Simulation summary

With r²SCAN+rVV10, we obtain for the 16-cation-layer free-standing (210) slab of NaCl-type MgO (Fm-3m) (2×1 lateral supercell (A = 39 Å²), top and bottom surfaces each carrying 2 H2O) (remark: this method missed its lab check) a surface energy (mean of both faces, relative to the crystal and free H2O at 0 K) of 0.3 J/m2 and an energy change from the bare film (per H2O taken up, negative if favorable) of -2.110 eV.

With r²SCAN on r²SCAN+rVV10 geometries, we obtain for a Cl atom (bonded to Ir of the surface) of reacted Cl2 (split into 2 × Cl (on Ir)) on Ir(111) with one fcc-bound O atom per four top-layer Ir atoms (2×2 periodicity) (θ = 0.98 nm⁻²) (remark: other products may be lower) a Bader charge of Cl (ground state) of -0.38 e, a Bader charge of Cl (with the core hole, counting its charge) of 0.07 e and an adsorbate's gain of Bader electrons with the core hole (which overstates the charge transfer) of 0.59.

Calculations on N on Ga's site in wurtzite GaN (space group P63mc) (net spin 1 μB at charge +1 and 0 μB at charge 0) with r2SCAN meta-GGA (remark: such values missed their lab check) yield an emission width at 0 K (hole capture at charge 0) of 0.40 eV.

Calculations on Zn substituting for In in bixbyite diindium trioxide (charge +1, spin 1, on the In site with 6 O at a mean 2.19 Å, about C2 symmetry, nucleus: In with 6 O at 2.14 to 2.21 Å, 2.16 Å from the atom with the most spin, mean of 2 alike) with DD-PBE0 on HSE06 geometries (remark: a lower, rearranged state exists) yield a quadrupole coupling eQVzz/h of ¹¹⁵In of -85.8 MHz and a net spin on the atom (in its Voronoi cell) of -0.009 electrons.

Calculations on the initial uptake of WF6 with no inhibitor on native copper oxide, modeled as Cu2O(100) with 5.6 bridging OH groups per nm², versus amorphous SiO2 with 4.1 OH groups per nm² (precursor pressure at the surface 10 Pa) with transition-state theory on optB88-vdW//r²SCAN+rVV10 (no better than guessing on published processes) (remark: r2SCAN+rVV10 missed its lab check on sticking probabilities; first steps on ideal surfaces, not a film's selectivity; one patch of a glass that a learned potential made; the slab has a lower form; this approach missed its lab check on selectivity) yield a log10 of the uptake rate on oxidised Cu over that on SiO2 (250 °C) of 2.2, a log10 of the uptake rate on oxidised Cu over that on SiO2 (400 °C) of 2.0 and a log10 of the uptake rate on oxidised Cu over that on SiO2 (550 °C) of 1.8.

Calculations on an O atom (bonded to 1 In and 2 Ga; 3.85 Å from the defect) at interstitial H (charge -1; as a hydroxyl; nearest metals Zn at 2.4 Å, In at 2.7 Å, In at 2.8 Å, Ga at 2.8 Å and Ga at 3.0 Å) in amorphous oxide with a metal composition of In:Ga:Zn = 1:3:2 with LAK on r²SCAN geometries (remark: such values missed their lab check; a learned potential made the glass; it may ionize in a larger cell; metals trap two of the electrons, and in HSE06 such forms are almost never as stable as charge +1) yield a quadrupole coupling C_Q of ¹⁷O of -3.89 MHz.

Calculations on Ir substituting for Sn in rutile tin(IV) oxide with HSE06 hybrid DFT yield a highest stable charge of 2 e and a lowest stable charge of 0.00 e.

With r2SCAN meta-GGA, we obtain for ZrO2 (space group P42/nmc) (tetragonal structure, in shear on (011) along [100], other stresses relaxed) a distance between the Zr-O neighbours that the load stretches most (at 4.4% shear strain) of 2.623 Å, a distance between the Zr-O neighbours that the load stretches most (at 5.2% shear strain) of 2.755 Å and a distance between the Zr-O neighbours that the load stretches most (at 7% shear strain) of 2.982 Å.